Simulation summary

* 4H-silicon carbide (No. 186), Fe_Si, 4H polytype, charge +1, spin 3/2, on the hexagonal site of Si, about C3v symmetry, nucleus: Si with 4 C at 1.87 to 1.89 Å, 3.13 Å from the atom with the most spin, mean of 3 alike: r²SCAN on HSE06 geometries (remark: the ground state is unsure) site spin magnetisation (Voronoi-cell integration) 0.023 electrons
* wz-AlN:Be,Zr with 4.17% Be and 4.17% Zr as percentages of all cation sites, stress-free, one quasi-random Al44Be2Zr2N48 cell: r²SCAN+rVV10 calculated density 3.408 g/cm³, effective frequency of polar phonons polarised perpendicular to c 653 cm-1, effective IR-active phonon frequency for E ∥ c 591 cm-1
* ruthenium (Ru) (No. 194), freestanding 0.64 nm (0001) film, 3 atomic layers, 300 K, current along [1-100]: r2SCAN (remark: not checked against measurements) ballistic electrical conductance per unit transverse length 13.2 G₀/nm, ballistic conductance normalised to cross-sectional area 1.59 ×10¹⁵ S/m², ballistic conductance per unit area relative to bulk 1.13, conductivity ratio σ/σ_bulk assuming equal, constant relaxation times 0.967
* clean Mo(110), reaction acetone → C3H5O* + H* (by C-H scission), 1.12 nm² cell: optB88-vdW//r²SCAN+rVV10 (remark: r2SCAN+rVV10 missed its lab check on barriers) ΔE‡ relative to the separated reactants -1.42 eV
* the gas-phase dissociation NbF4(NCO) → NbF4 + NCO: r²SCAN-D4//ωB97X-D3(BJ) (remark: not checked against measurements) dissociation energy at 0 K 3.98 eV
* one yttrium atom on an unsupported 1T-phase SnS2 monolayer with one sulfur vacancy on the upper side: HSE06+rVV10 on r²SCAN+rVV10 geometries (remark: not checked against measurements) cross-layer diffusion barrier from the global-minimum site 2.75 eV
* InGaZnO4 (amorphous), In atom (bonded to 6 O; 3.50 Å from the defect) at an O vacancy (charge 0; the missing O was bonded to 2 In and 2 Zn; nearest metals In at 1.7 Å, Zn at 1.8 Å, In at 2.4 Å, Ga at 3.0 Å and Zn at 3.5 Å): HSE06 on r²SCAN geometries (remark: such values missed their lab check, which had only other elements; a learned potential made the glass; includes a lasting rearrangement of the glass) ¹¹⁵In quadrupolar coupling constant C_Q 278 MHz
* gallium nitride (GaN) (No. 186), wurtzite structure, in tension along [10-10], other stresses relaxed: RPBE (remark: the same calculation in r2SCAN missed its lab check) ideal tensile strength (ITS, first local maximum in true stress) 30.7 GPa
* bare Co(0001), HfI4 adsorbed, 0.84 nm² cell, gas at 10 Pa: transition-state theory on optB88-vdW//r²SCAN+rVV10 (remark: not checked against measurements) log10 θ_eq of the intact molecule at 250 °C, neglecting reactions 0.0
* aluminum interstitial in amorphous TaB2, relaxed from the largest voids, mean over sites: PBEsol on r²SCAN geometries (remark: not checked against measurements; a learned potential made the glass; the glass settled further at some sites) solution energy referenced to bulk Al 0.24 eV
* the reaction SiH3SiH2SiH2* → SiH3SiH2* + SiH2* on Si-terminated MnP-type RhSi(011) (axes b < a < c): r²SCAN+rVV10//rev-vdW-DF2 (remark: the same calculation in rev-vdW-DF2 missed its lab check; the saddle has no imaginary mode on a rigid slab) barrier height from the adsorbed reactant to the transition state 0.72 eV
* amorphous phase of In-Ga-Zn-O with 3:1:2 cation stoichiometry, O atom (bonded to 1 In, 1 Ga and 2 Zn at 1.91 to 2.12 Å), defect-free, quenched sample 3: HSE06 on r²SCAN geometries (remark: such values missed their lab check; a learned potential made the glass) electric quadrupole coupling constant C_Q of the O-17 nucleus 2.80 MHz
* amorphous In-Ga-Zn oxide (In:Ga:Zn = 3:1:1), O atom (bonded to 3 In and 1 Ga; 2.77 Å from the defect) at an O vacancy holding one H (charge -1; as H on metal; the missing O was bonded to 2 In and 1 Zn; nearest metals In at 1.6 Å, In at 2.1 Å, In at 2.2 Å, Zn at 2.6 Å and Zn at 3.1 Å): HSE06 on r²SCAN geometries (remark: such values missed their lab check; a learned potential made the glass; it may ionize in a larger cell; metals trap two of the electrons, and in HSE06 such forms are almost never as stable as charge +1) electric quadrupole coupling constant C_Q of the O-17 nucleus -2.11 MHz
* a free-standing (11-20) film of 6 cation layers cut from α (corundum, R-3c) Ga2O3, indexed on a 5.0 × 5.0 × 13.4 Å cell, with 2 H2O taken up on each face per 39 Å² cell: r²SCAN+rVV10 (remark: not checked against measurements) mean bond length in cation plane 1 from each surface, averaged over both sides 1.958 Å, mean bond length in cation plane 2 from each surface, averaged over both sides 1.980 Å, mean bond length in cation plane 3 from each surface, averaged over both sides 1.984 Å
* gaseous Fe(CO)4(PH3)⁻, doublet, in loosely held pieces, anion of: tetracarbonyl(phosphine)iron: ωB97X-D3(BJ) ZPE 1.576 eV
* neutral Mo atom interacting with a neutral Te atom in vacuum, lowest electronic state found, classical scattering by the repulsive part of the potential, by centre-of-mass energy: scalar-relativistic r²SCAN (remark: not checked against measurements) σ_m at 100 eV 5.57 Å², σ_m at 300 eV 3.50 Å², σ_m at 1000 eV 1.91 Å², σ_m at 3000 eV 1.04 Å²
* tantalum nitride (TaN) (No. 187), He at a vacancy trap on the Ta sublattice, He next to 6 N and 8 Ta: r2SCAN smallest ħω of the three localized He modes in a rigid host lattice 59 meV, second-lowest of the three local vibrational mode energies of He (host atoms fixed) 59 meV, highest of the three localised-mode energies of helium (frozen host) 74 meV
* α-cristobalite SiO2 (101) with silanol number α_OH = 4.9 nm⁻² (single silanols), surface O atom (bonded to H and Si, and to Y of the adsorbate; 0.1 Å above the adsorbate-free surface's top heavy atom) beside intact adsorbed YCp3, coverage 0.61 per nm²: PBEsol ΔSCF on r²SCAN+rVV10 geometries (remark: its lab check passed, but had no case like this) O 1s core-level binding energy (CLBE, from the surface's pre-adsorption vacuum level, aligned to one measured peak) 538.64 eV, O 1s core-level shift with respect to the substrate line 0.70 eV
* gas-phase ion-pair formation e⁻ + BF3(PMe3) → BF3⁻ + PMe3⁺ + e⁻: ωB97M-V//ωB97X-D3(BJ) (remark: not checked against measurements) thermochemical onset at 0 K 9.02 eV
* a Si dangling bond (backed by three Si) near the interface of Al2O3 on Si(001), 0.9 Å into the Si from interface 1, the upper (001) face of Si against Al2O3, total charge 0, reaction: Si• + H2 → Si-H + H: r²SCAN+rVV10 + transition-state theory with a kT/h prefactor (remark: one path at one site in one model; the bonds that change differ from those named; the released atom ends up bonded, not free; the same calculation in HSE06 missed its lab check) base-10 logarithm of the zero-point-corrected forward rate in s⁻¹ at 125 °C 2.3, base-10 logarithm of the zero-point-corrected forward rate in s⁻¹ at 400 °C 6.9, log10(k_reverse [s⁻¹]) at 125 °C, incl. ZPE -4.4, log10(k_reverse [s⁻¹]) at 400 °C, incl. ZPE 2.9
* fragmentation of an isolated GaCl(OH) molecule into GaCl⁻ and OH upon electron attachment: CCSD(T)//ωB97X-D3(BJ) (remark: not checked against measurements) thermochemical onset at 0 K 1.88 eV
* a-Si3N4 with 4.3 NH2/nm² and 4.3 NH/nm², reaction N-H* + Ge2H6 → N-GeH3* + GeH4, 1.16 nm² cell, gas at 10 Pa: transition-state theory on ωB97M-V//r²SCAN+rVV10 (remark: not checked against measurements; its edge-sharing tetrahedra may be unusually reactive; one patch of a glass that a learned potential made; the slab has a lower form) Arrhenius activation energy for product desorption into the gas phase at 250 °C 0.26 eV, log10 of the desorption rate constant of the gaseous product in s⁻¹ at 250 °C 11.9
* hydroxylated alpha-phase Al2O3 (0001) with 15.3 × 10¹⁴ bridging OH groups per cm², Cl atom (in Cl2HHfO; bonded to Hf; accepting an H bond from O; Cl-Hf 2.46 Å) of the adsorbed product of the step O-HfCl3* + H2O → O-HfCl2(OH)* + HCl (earlier: HfCl4 binds at O-H and loses Cl as HCl), coverage 0.73 per nm²: PBEsol ΔSCF on r²SCAN+rVV10 geometries (remark: its lab check passed, but had no case like this; the product may have lower forms) Cl 2p3/2 core-level binding energy (CLBE, from the surface's pre-adsorption vacuum level, aligned to one measured peak) 202.60 eV
* amorphous HfO2 surface with an OH density of 6.7 nm⁻², dichlorobis(cyclopentadienyl)hafnium adsorbed on a full inhibitor layer of (dimethylamino)trimethylsilane (bound by SiMe3(NMe2) + H* → SiC3H9* + C2H7N; 2.5 per nm²), less one molecule per cell,, 1.19 nm² cell, gas at 10 Pa: transition-state theory on ωB97M-V//r²SCAN+rVV10 (remark: not checked against measurements; one patch of a glass that a learned potential made; with estimated vibrations) log10 θ_eq of the intact molecule at 250 °C, neglecting reactions -2.7
* the aqueous oxidation of the Si-P bond of SiH2(OH)-PH2 (a cluster model of phosphorus-doped silicon) by peracetic acid, 3 further explicit waters, etchant at 1 mol/L, an alternative to the lowest path found, multistep oxidation: r²SCAN-D4/SMD//B3LYP-D4 (remark: this method missed its lab check) Gibbs energy of activation at 25 °C taken as the largest increase from the reactants or any preceding minimum 46.7 kJ mol⁻¹
* clean Cu(100), etch step CHF3(g) → CHF2 (on 1 Cu) + F (on 3 Cu) (CHF3 breaking its C-F bond), 1.01 nm² cell: r²SCAN+rVV10 q_TS(C) of the reacting atom (Bader) 1.47 e, q_TS(F) of the reacting atom (Bader) -0.70 e
* amorphous phase of In-Ga-Zn-O with 1:3:2 cation stoichiometry, O atom (bonded to 2 Ga and 1 Zn; 3.16 Å from the defect) at an O vacancy (charge +2; the missing O was bonded to 3 Ga; nearest metals Ga at 2.3 Å, Ga at 2.6 Å, Ga at 2.8 Å, Ga at 2.8 Å and Zn at 2.9 Å): LAK on r²SCAN geometries (remark: such values missed their lab check; a learned potential made the glass) electric quadrupole coupling constant C_Q of the O-17 nucleus 5.56 MHz
* amorphous phase of In-Ga-Zn-O with 1:1:4 cation stoichiometry, O atom (bonded to 1 Ga and 3 Zn; 3.68 Å from the defect) at an O vacancy holding two H (charge +2; as one H on metal and a hydroxyl; the missing O was bonded to 1 Ga and 2 Zn; nearest metals Ga at 1.8 Å, Zn at 1.9 Å, Zn at 2.9 Å, Ga at 3.3 Å and Zn at 3.4 Å): r2SCAN (remark: such values missed their lab check; a learned potential made the glass) electric quadrupole coupling constant C_Q of the O-17 nucleus 1.98 MHz, asymmetry parameter of the nuclear quadrupole interaction 0.74
* Si(100)-(2×1), with one H on each dimer atom, etch step (*Ge)2(*SiH)SiF + HF(g) → (*Ge)(*SiH)SiF2 + *GeH (HF breaking the Si-Ge back bond; Ge in place of two of the site's Si neighbours), 1.18 nm² cell: r²SCAN+rVV10 (remark: this method missed its lab check on barriers) activation barrier relative to the adsorbed state 1.47 eV, saddle-point energy relative to the separated reactants 1.10 eV, backward reaction barrier 1.86 eV
* substitutional Al atom in the top layer of Ir(100): RPBE on rescaled rev-vdW-DF2 geometries (remark: the same calculation in rev-vdW-DF2 missed its lab check on pure metals; the real surface reconstructs, unlike this one) energy to replace one iridium atom with aluminum using the elemental solids as reservoirs -1.63 eV, segregation energy ΔE_seg referenced to a like site 3.8 Å beneath the surface (negative values favour this site) -0.32 eV
* Mg/W co-doped tetragonal ZrO2 (P42/nmc) with 3.12% Mg and 3.12% W on the cation sites, stress-free, one quasi-random Zr30MgWO64 cell: PBEsol (remark: not checked against measurements) orientationally averaged ε_∞ 5.54
* transition-state structure for F diffusing into Mo3Si(110) (Si termination), 1.5 F atoms/nm², between its most stable site up to 2.15 Å deep and that 2.15 to 4.3 Å deep: rev-vdW-DF2 lower of the two F vibrational frequencies perpendicular to the path (host atoms fixed) 433 cm-1, larger of the two fluorine normal-mode frequencies transverse to the reaction path with the host immobilized 494 cm-1